Simulation summary

Li2CaBr4 (space group C2/m)
functional: r²SCAN
lowest optical phonon at the zone centre (negative if imaginary): 42.23 cm⁻¹
mean electronic relative permittivity: 2.803
long-wavelength refractive index (mean over directions): 1.674